We ran HISS on O vacancy with added H near the amorphous La₂O₃/amorphous SiO₂ interface (depth in a-La₂O₃ = 0.5 Å, relative to interface 1) (remark: one site in one model; a metastable level in HSE06; the glass itself may hold the carrier; includes a wider rearrangement of the stack; the same calculation in HSE06 missed its lab check) and found that its transition level above valence band of amorphous La2O3 (+1/0) is 4.85 eV.